First-principles data

Task: estimate the DFT (PBEsol) result for In$_3$Al$_2$GaSb$_6$ (space group C2).
Answer: enthalpy of mixing ΔH$_{mix}$ from the P$\bar{4}$m2 end members InGaSb$_2$ and InAlSb$_2$ 0.938 meV per atom